## adsorbed MoI2 on Si-terminated Mo3Si(110)
rev-vdW-DF2 results
nearest-neighbour Mo_ads–Si_surf distance: 2.45 Å
shortest bond between an Mo atom of the adsorbate and an Mo atom of the surface: 2.51 Å
nearest-neighbour I_ads–Mo_surf distance: 2.92 Å
Mo–I bond length in the adsorbate: 2.74 Å

## MoF3 adsorbed on Si-terminated Mo5Si3(110)
rev-vdW-DF2 results
nearest-neighbour Mo_ads–Si_surf distance: 2.46 Å
shortest bond between an Mo atom of the adsorbate and an Mo atom of the surface: 3.05 Å
nearest-neighbour F_ads–Mo_surf distance: 2.12 Å
max. Mo-F bond length (adsorbate): 2.10 Å

## MoCl5 adsorbed on Si-terminated hexagonal MoSi2(10-11)
rev-vdW-DF2 results
remark: the surface itself rearranges
nearest-neighbour Mo_ads–Si_surf distance: 2.53 Å
shortest bond between an Mo atom of the adsorbate and an Mo atom of the surface: 3.23 Å
nearest-neighbour Cl_ads–Si_surf distance: 2.19 Å
nearest-neighbour Cl_ads–Mo_surf distance: 2.50 Å
max. Mo-Cl bond length (adsorbate): 2.58 Å